Calculated properties

Q: What does r²SCAN give for the vacancy-H pair ($\mathrm{V_{Si}}$–$\mathrm{H_{i}}$) in silicon (Si) (charge 0, Cs symmetry, atom: the defect's H, with 1 Si as neighbours)?
A: The ω$_{E}$ (stiffest axis, all other atoms clamped) is 2126 cm-1, the single-atom vibrational frequency along the axis of intermediate stiffness with all other atoms frozen is 584 cm-1 and the ν̃_E (softest axis, all other atoms fixed) is 555 cm-1.

Task: estimate the r²SCAN result for Ti on Si's site next to interstitial H in 4H-SiC [P63mc] (4H polytype, charge +1, Cs symmetry, atom: the defect's H, with 1 C and 1 Ti as neighbours).
Answer: ω$_{E}$ (stiffest axis, all other atoms clamped) 3165 cm-1, single-atom vibrational frequency along the axis of intermediate stiffness with all other atoms frozen 606 cm-1 and ν̃_E (softest axis, all other atoms fixed) 518 cm-1

Q: What does r²SCAN give for an O self-interstitial ($\mathrm{O_{i}}$) in alpha-quartz silica [#154] (charge -2, C1 symmetry, atom: the defect's O, with 2 Si as neighbours)?
A: The ω$_{E}$ (stiffest axis, all other atoms clamped) is 744 cm-1, the single-atom vibrational frequency along the axis of intermediate stiffness with all other atoms frozen is 680 cm-1 and the ν̃_E (softest axis, all other atoms fixed) is 314 cm-1.